Calculated properties

Within optB86b-vdW, ordered W<sub>0.2</sub>Mo<sub>0.8</sub>C [P-6m2] is found to have a heat of formation of -0.23 eV/atom. MnOsAl [P4/nmm] (+1% axial strain in the [100] direction) was studied in DFT-HSE06, where its average DOS within approximately ±0.2 eV of the Fermi level equals 0.462 states/eV per atom, its strain-induced change in total energy equals 1.113 meV atom⁻¹ and its applied uniaxial stress (σ > 0 for tension) equals 2.932 GPa.